{"compound": "glassy InGaZnO4", "system": "In atom (bonded to 5 O; 3.42 Å from the defect) at an O vacancy (charge +2; the missing O was bonded to 1 In, 1 Ga and 1 Zn; nearest metals Zn at 2.3 Å, In at 2.6 Å, Ga at 2.7 Å, Zn at 3.2 Å and In at 3.4 Å)", "method": "r2SCAN meta-GGA", "remark": "not checked against measurements; a learned potential made the glass; without the cell's charged background, about 0.2 eV higher per unit of positive charge; with the core hole its sign may differ", "In 1s binding energy shift in the initial-state approximation, relative to the In mean in the pristine film [eV]": 0.05, "initial-state In 1s core-level binding energy shift relative to the same atom in the defect-free structure [eV]": 0.16}
{"compound": "amorphous multicomponent oxide with In, Ga and Zn cations in a mole ratio of 2:1:1", "system": "In atom (bonded to 5 O; 2.70 Å from the defect) at interstitial H (charge +1; as a hydroxyl; nearest metals Zn at 2.5 Å, In at 2.6 Å, In at 2.7 Å, In at 2.9 Å and In at 3.2 Å)", "method": "r2SCAN meta-GGA", "remark": "not checked against measurements; a learned potential made the glass; without the cell's charged background, about 0.2 eV higher per unit of positive charge; with the core hole its sign may differ", "In 1s binding energy shift in the initial-state approximation, relative to the In mean in the pristine film [eV]": 0.41, "initial-state In 1s core-level binding energy shift relative to the same atom in the defect-free structure [eV]": 0.28}